Computed values

niobium disilicide in P6222, O atoms dispersed at random in the lattice interstices, c = 5.8/100 per lattice site; PBEsol; density: 5.63 g/cm^3; volume change relative to the perfect crystal with the same number of lattice sites (uncertainty at least 0.5 percentage points): 3.4 %
amorphous TaC; r2SCAN (remark: not checked against measurements; a learned potential made the glass); density: 13.17 g/cm³; rough bulk modulus: 240 GPa
Pca2₁ ZrO2 with Lu on 6.25% and Ta on 6.25% of the cation sites, cell and ions relaxed to zero stress, single Zr28Lu2Ta2O64 SQS cell; r²SCAN+rVV10; density: 6.572 g/cm^3; effective frequency of the polar phonons: 304 cm⁻¹
amorphous TaB2, without spin; PBEsol on rescaled r²SCAN cells (remark: not checked against measurements; a learned potential made the glass); density: 11.41 g/cm^3
polar Pca2₁ phase of HfO2 with 9.38 cat.% Be and compensating vacancies on 4.69% of O sites, cell and ions relaxed to zero stress, single Hf29Be3O61 SQS cell; r²SCAN+rVV10 (remark: the polar phase is strongly distorted; a more distorted form of the stress-free polar phase is lower); density: 9.765 g/cm^3; effective frequency of the polar phonons: 294 cm⁻¹
Al/Ta co-doped tetragonal Hf0.5Zr0.5O2 (P42/nmc) with 6.25% Al and 6.25% Ta on the cation sites, cell and ions relaxed to zero stress, single Hf14Zr14Al2Ta2O64 SQS cell; r²SCAN+rVV10 (remark: the tetragonal cell is distorted, and is tetragonal only on average); density: 8.115 g/cm^3; effective frequency of the polar phonons: 246 cm⁻¹
Ga-doped monoclinic Hf0.5Zr0.5O2 (P21/c) with Ga on 12.5% of cation sites and charge-compensating vacancies on 3.12% of O sites, in-plane cell vectors of the polar phase's (111) plane scaled by 0% biaxial strain, own orientation of lowest energy, one special quasi-random Hf14Zr14Ga4O62 cell; r²SCAN+rVV10 (remark: the monoclinic phase is strongly distorted); density: 7.519 g/cm^3; effective frequency of the polar phonons: 285 cm⁻¹
Ca and V co-doped wurtzite AlN (16.7% and 8.33% of cation sites, respectively), cell and ions relaxed to zero stress, single Al36Ca8V4N48 SQS cell; r²SCAN+rVV10; density: 3.282 g/cm^3; effective polar phonon frequency perpendicular to the c axis: 567 cm⁻¹; c-axis effective polar phonon wavenumber: 522 cm⁻¹
polar orthorhombic (Pca21) Hf0.5Zr0.5O2 with Be on 3.12% of the cation sites and compensating vacancies on 1.56% of the O sites, stress-free, one quasi-random Zr16Hf15BeO63 cell; r²SCAN+rVV10; density: 7.970 g/cm^3; effective frequency of the polar phonons: 309 cm⁻¹
iridium monosilicide in Pnma, randomly located iridium vacancy defects (V_Ir), 12% of Ir sites, equivalent to 6.0 per 100 total lattice sites; PBEsol; density: 12.0 g/cm^3; volume change relative to the perfect crystal with the same number of lattice sites (uncertainty at least 0.5 percentage points): -2.6 %
polar orthorhombic (Pca21) Hf0.5Zr0.5O2 with Co on 6.25% of the cation sites and compensating vacancies on 3.12% of the O sites, stress-free, one quasi-random Hf15Zr15Co2O62 cell; r²SCAN+rVV10; density: 8.003 g/cm^3; effective frequency of the polar phonons: 301 cm⁻¹
P42/nmc Si:ZrO2 (12.5% Si on the cation sublattice, dopants filling adjacent (100) cation planes in sequence, indexed in the polar-phase cell), no external stress, supercell composition Zr28Si4O64; r²SCAN+rVV10 (remark: the tetragonal cell is distorted, and is tetragonal only on average); density: 5.740 g/cm^3; effective frequency of the polar phonons: 284 cm⁻¹
polar orthorhombic (Pca21) HfO2 with Gd on 6.25% of the cation sites and Ta on 6.25% of the cation sites, stress-free, one quasi-random Hf28Gd2Ta2O64 cell; r²SCAN+rVV10; density: 10.402 g/cm^3; effective frequency of the polar phonons: 304 cm⁻¹
monoclinic (P21/c) HfO2 with Al on 12.5% of the cation sites and F on 6.25% of the anion sites, stress-free, one quasi-random Hf28Al4O60F4 cell; r²SCAN+rVV10; density: 9.409 g/cm^3; effective frequency of the polar phonons: 340 cm⁻¹
wurtzite-type AlN doped with zinc on 8.33% of the cation sites and oxygen on 8.33% of the anion sites, cell and ions relaxed to zero stress, single Al44Zn4N44O4 SQS cell; r²SCAN+rVV10; density: 3.518 g/cm^3; effective polar phonon frequency perpendicular to the c axis: 646 cm⁻¹; c-axis effective polar phonon wavenumber: 596 cm⁻¹
Al3Hf in I4/mmm, randomly located aluminum vacancy defects (V_Al), D0₂₂-type, defect concentration 8% on the aluminum sublattice, 6.2 per 100 sites overall; PBEsol; density: 6.27 g/cm^3; volume change relative to the perfect crystal with the same number of lattice sites (uncertainty at least 0.5 percentage points): -1.2 %